First-principles data

According to r2SCAN+D3(BJ), PtTiS₂Se₂ (space group P-3m1, No. 164) (at 3 gigapascals) (remark: without LO-TO splitting) has a top optical phonon of 354 cm⁻¹. At the TPSS level, KLiO (space group P4/nmm) shows a volume of 13.8 Å³ per atom.